## Sb1 Te2 (#164)
rev-vdW-DF2 results
volume: 31.9 Å³/atom

## orthorhombic PrScO3
r2SCAN results
formation energy: -3.79 eV/atom